According to HSE06, the Na2HgSe2 (100) surface (space group #139) (10.6 Å film) has a surface energy of 0.34 J/m². At the vdW-DF-cx level, the (010) surface of AgGe2As3 (space group Cc) (18.3 Å film) (remark: doubtful: it includes the strain energy of another functional's geometry) shows a surface energy of 0.69 J/m². According to PBEsol, the TiMoN (110) surface (space group #109) (5.9 Å film) has a surface energy of 2.95 J/m². According to PET-OMAD-S (machine-learned potential), the NbPdSi (110) surface (space group #62) (9.7 Å film) has a surface energy of 2.37 J/m². At the PBEsol level, the BaNi2Ga2 (100) surface (space group #139) (6.2 Å film) shows a surface energy of 0.96 J/m². According to LAK, the Sc2BiSbO8 (010) surface (space group #65) (10.4 Å film) (remark: doubtful: it includes the strain energy of another functional's geometry) has a surface energy of 0.86 J/m². According to HSE06, the (010) surface of InGaAlP3 (space group Cc) (11.9 Å film) has a surface energy of 0.86 J/m². According to HSE06, the (110) surface of Hf3ZrCo2 (space group Pmc21) (7.6 Å film) (remark: doubtful: it includes the strain energy of another functional's geometry) has a surface energy of 2.25 J/m². According to HSE06, the Nb5Mo (110) surface (space group #123) (9.2 Å film) (remark: doubtful: it includes the strain energy of another functional's geometry) has a surface energy of 2.39 J/m². According to r²SCAN+SOC, the Hg2ZnTe3 (010) surface (space group #9) (20.3 Å film) (remark: doubtful: it includes the strain energy of another functional's geometry) has a surface energy of 0.23 J/m². According to r²SCAN+D3(BJ)+SOC, the (11-20) surface of Mo2GaC (space group R3m) (9.0 Å film) (remark: doubtful: it includes the strain energy of another functional's geometry) has a surface energy of 2.74 J/m². At the WC level, the ordered MgZr0.5Ti0.5 (110) surface (space group #99) (8.4 Å film) (remark: doubtful: it includes the strain energy of another functional's geometry) shows a surface energy of 1.37 J/m². At the SG4 level, the Cr3C2 (0001) surface (space group #167) (9.1 Å film) shows a surface energy of 3.38 J/m². According to PET-OMat-S (machine-learned potential), the Au2Sb (0001) surface (space group #194) (4.3 Å film) has a surface energy of 0.93 J/m². According to PBEsol, the (101) surface of AgAlSe2 (space group P42/m) (8.6 Å film) has a surface energy of 0.36 J/m². According to r²SCAN+rVV10, the RbCoBiCl6 (11-20) surface (space group #149) (10.0 Å film) (remark: doubtful: it includes the strain energy of another functional's geometry) has a surface energy of 0.25 J/m². At the HSEsol level, the HfTaSi (001) surface (space group #139) (14.5 Å film) (remark: doubtful: it includes the strain energy of another functional's geometry) shows a surface energy of 2.19 J/m². At the EAM (force field) level, the CoCu2 (111) surface (space group #225) (6.3 Å film) shows a surface energy of 0.76 J/m². At the PBEsol level, the (110) surface of AgInSn (space group F-43m) (4.7 Å film) shows a surface energy of 0.63 J/m². At the MEAM (force field) level, the Co (0001) surface (space group #191) (6.4 Å film) shows a surface energy of 2.06 J/m². In experiments on Co (phase not stated), the mean surface energy is 1.95 J/m² (at melting point). At the r²SCAN+SOC level, the TiTaMo2 (001) surface (space group #63) (9.0 Å film) (remark: doubtful: it includes the strain energy of another functional's geometry) shows a surface energy of 2.49 J/m². At the MS-B86bl level, the CaIn3Bi2 (110) surface (space group #15) (11.2 Å film) (remark: doubtful: it includes the strain energy of another functional's geometry) shows a surface energy of 0.29 J/m². According to r²SCAN, the ScSbSe (110) surface (space group #129) (10.7 Å film) has a surface energy of 0.45 J/m². According to HSE06, the Sr2Zn3As2O2 (100) surface (space group #139) (6.1 Å film) has a surface energy of 0.94 J/m². According to LDA, the (10-11) surface of alpha-Ti (space group P63/mmc) (6.6 Å film) (remark: doubtful: it includes the strain energy of another functional's geometry) has a surface energy of 2.16 J/m². Experiment gives Ti (P63/mmc) a mean surface energy of 1.7 J/m². At the LDA level, the NaSO2 (001) surface (space group #13) (8.6 Å film) (remark: doubtful: it includes the strain energy of another functional's geometry) shows a surface energy of 0.65 J/m². According to SevenNet-0 (machine-learned potential), the (100) surface of BaYNO (space group Pca21) (10.7 Å film) has a surface energy of 0.69 J/m². At the WC level, the Au2SnBi (100) surface (space group #59) (8.8 Å film) shows a surface energy of 0.84 J/m². According to SOGGA, the Cs2AgCuBr6 (100) surface (space group #139) (11.1 Å film) (remark: doubtful: it includes the strain energy of another functional's geometry) has a surface energy of 0.14 J/m². At the HSE03 level, the SrTlO2Br (010) surface (space group #11) (6.5 Å film) (remark: doubtful: it includes the strain energy of another functional's geometry) shows a surface energy of 0.36 J/m². At the PET-OMat-S (machine-learned potential) level, the BaPt4B4 (001) surface (space group #87) (3.5 Å film) shows a surface energy of 0.92 J/m². At the r²SCAN level, the CuI2Br (001) surface (space group #11) (10.3 Å film) shows a surface energy of 0.16 J/m².